Simulation summary

Ge1 Mg2 N4 Sn1 (space group Pc) | GGA-PBEsol | density 4.781 g/cm³ | mean distance to the nearest neighbour 1.964 Å | lattice constant a 5.643 Å | lattice constant b 6.752 Å | lattice constant c 5.630 Å | β of the conventional cell 106.6 °
Al5 Ga3 S2 Se3 Te3 (space group Pm) | r2SCAN+D3(BJ) | density 4.074 g/cm³ | mean distance to the nearest neighbour 2.451 Å | lattice constant a 6.620 Å | lattice constant b 3.827 Å | lattice constant c 16.54 Å | β of the conventional cell 90.93 °
Al1 Cd1 Ga3 O8 Zn1 (space group Cm) | GGA-PBE | density 5.792 g/cm³ | mean distance to the nearest neighbour 1.927 Å | lattice constant a 10.33 Å | lattice constant b 6.116 Å | lattice constant c 5.949 Å | β of the conventional cell 124.3 °
InGaAs2 (space group P3m1) | GGA-PBEsol | density 5.453 g/cm³ | mean distance to the nearest neighbour 2.503 Å | mean distance from In to its 4 nearest neighbours 2.600 Å | mean distance from Ga to its 4 nearest neighbours 2.498 Å
C6 Ge1 Pb2 Si3 (space group P31m) | GGA-PBEsol | density 6.897 g/cm³ | mean distance to the nearest neighbour 1.954 Å | lattice constant a 5.718 Å | lattice constant c 5.471 Å | mean distance from Ge to its 4 nearest neighbours 1.949 Å | mean distance from Pb to its 4 nearest neighbours 2.202 Å
Cd1 O1 S5 Zn5 (space group P3m1) | DFT-LDA | density 4.710 g/cm³ | mean distance to the nearest neighbour 2.223 Å | lattice constant a 3.702 Å | lattice constant c 18.28 Å | mean distance from O to its 4 nearest neighbours 2.114 Å | mean distance from S to its 4 nearest neighbours 2.313 Å
Al4 Ba1 Ge3 Si1 Zr1 (space group Pm) | GGA-PBE | density 4.438 g/cm³ | mean distance to the nearest neighbour 2.615 Å | lattice constant a 7.005 Å | lattice constant b 4.224 Å | lattice constant c 7.365 Å | β of the conventional cell 90.51 °
Ge2 Hf1 Si6 Ti2 Zr1 (space group C2) | r2SCAN meta-GGA | density 6.016 g/cm³ | mean distance to the nearest neighbour 2.608 Å | lattice constant a 8.804 Å | lattice constant b 8.555 Å | lattice constant c 4.978 Å | β of the conventional cell 90.00 °
AgAu3In4N4I4 (space group C2) | GGA-PBE | density 7.103 g/cm³ | mean distance to the nearest neighbour 2.326 Å | lattice constant a 7.720 Å | lattice constant b 13.27 Å | lattice constant c 7.874 Å | β of the conventional cell 93.21 °
Ag1 Ga1 Mg2 S2 Se2 (space group Pmn2_1) | r2SCAN meta-GGA | density 3.914 g/cm³ | mean distance to the nearest neighbour 2.386 Å | lattice constant a 8.261 Å | lattice constant b 6.933 Å | lattice constant c 6.641 Å | mean distance from S to its 4 nearest neighbours 2.435 Å
In2AlGaO6 (space group R3) | GGA-PBEsol | density 6.601 g/cm³ | mean distance to the nearest neighbour 1.956 Å | lattice constant a 5.205 Å | lattice constant c 13.59 Å | mean distance from Ga to its 6 nearest neighbours 2.018 Å | mean distance from Al to its 6 nearest neighbours 1.944 Å
Bi2 Sb2 Se3 Te3 (space group C2/m) | r2SCAN+D3(BJ) | density 6.894 g/cm³ | mean distance to the nearest neighbour 2.896 Å | lattice constant a 20.15 Å | lattice constant b 4.220 Å | lattice constant c 7.310 Å | β of the conventional cell 96.81 °
Cl12 Cs3 Pt2 Rb1 (space group P-4m2) | r2SCAN meta-GGA | density 4.003 g/cm³ | mean distance to the nearest neighbour 2.623 Å | lattice constant a 7.254 Å | lattice constant c 10.24 Å | mean distance from Cs to its 12 nearest neighbours 3.643 Å | mean distance from Rb to its 12 nearest neighbours 3.602 Å
Ba1 Co3 O6 Sr2 (space group C2) | DFT-LDA | density 5.715 g/cm³ | mean distance to the nearest neighbour 1.997 Å | lattice constant a 9.568 Å | lattice constant b 5.479 Å | lattice constant c 6.488 Å | β of the conventional cell 90.81 °
Al6 Ge1 Si1 (space group P-6m2) | GGA-PBE | density 3.268 g/cm³ | mean distance to the nearest neighbour 2.831 Å | lattice constant a 5.693 Å | lattice constant c 4.754 Å | mean distance from Ge to its 12 nearest neighbours 2.870 Å | mean distance from Si to its 12 nearest neighbours 2.863 Å
Ga3 In1 O6 (space group R3) | GGA-PBEsol | density 6.686 g/cm³ | mean distance to the nearest neighbour 1.956 Å | lattice constant a 5.136 Å | lattice constant c 13.70 Å | mean distance from In to its 6 nearest neighbours 2.178 Å | mean distance from Ga to its 6 nearest neighbours 2.017 Å
tetragonal TlS (space group I4/mcm) | r2SCAN meta-GGA | density 7.337 g/cm³ | mean distance to the nearest neighbour 2.778 Å | lattice constant a 7.876 Å | lattice constant c 6.901 Å | mean distance from S to its 2 nearest neighbours 2.574 Å [observed: density = 7.61 g/cm³ (tetragonal), a = 7.79, c = 6.79 Å (tetragonal)]
N6 Nb4 Ta1 V1 (space group P-62m) | r2SCAN meta-GGA | density 9.063 g/cm³ | mean distance to the nearest neighbour 2.185 Å | lattice constant a 5.060 Å | lattice constant c 5.681 Å | mean distance from Ta to its 6 nearest neighbours 2.195 Å | mean distance from V to its 6 nearest neighbours 2.165 Å
Co1 Fe1 P1 (space group Pnma) | GGA-PBEsol | density 7.710 g/cm³ | mean distance to the nearest neighbour 2.158 Å | lattice constant a 5.581 Å | lattice constant b 3.484 Å | lattice constant c 6.457 Å | mean distance from Fe to its 13 nearest neighbours 2.568 Å
Ta2VMoO6 (space group R3) | r2SCAN meta-GGA | density 9.085 g/cm³ | mean distance to the nearest neighbour 2.032 Å | lattice constant a 4.920 Å | lattice constant c 15.82 Å | mean distance from V to its 6 nearest neighbours 2.051 Å | mean distance from Ta to its 6 nearest neighbours 2.083 Å
Ge3 O8 Si1 (space group C2) | GGA-PBEsol | density 3.541 g/cm³ | mean distance to the nearest neighbour 1.714 Å | lattice constant a 7.036 Å | lattice constant b 7.029 Å | lattice constant c 7.093 Å | β of the conventional cell 90.03 °
Co2 N1 Pd2 (space group P4/mmm) | GGA-PBE | density 9.492 g/cm³ | mean distance to the nearest neighbour 2.095 Å | mean distance from Co to its 2 nearest neighbours 1.901 Å | mean distance from Pd to its 2 nearest neighbours 2.387 Å
N2 O1 Si1 Ti1 (space group Cc) | GGA-PBE | density 2.768 g/cm³ | mean distance to the nearest neighbour 1.719 Å | lattice constant a 9.607 Å | lattice constant b 5.845 Å | lattice constant c 5.127 Å | β of the conventional cell 90.07 °
Si1 Sn1 (space group I-4m2) | GGA-PBEsol | density 5.794 g/cm³ | mean distance to the nearest neighbour 2.770 Å | mean distance from Sn to its 6 nearest neighbours 2.830 Å | mean distance from Si to its 6 nearest neighbours 2.830 Å